| compound | symmetry | system | functional | remark | result |
|---|---|---|---|---|---|
| Al12Mo2NbTi | I4/mmm, No. 139 | neutral Mo vacancy (VMo), relative to the pure elements, supercell of 32 atoms | LAK | doubtful: it includes the strain energy of another functional's geometry | defect formation energy 1.91 eV |
| AlNiCoTa | F-43m, No. 216 | substitutional Zr on the Ta site (ZrTa), 1-in-8 replacement | DFT (PBEsol) | - | a 5.916 Å; ⟨d_NN⟩ (dopant site, 8-fold coordination) 2.641 Å; volume change per atom 0.960 % |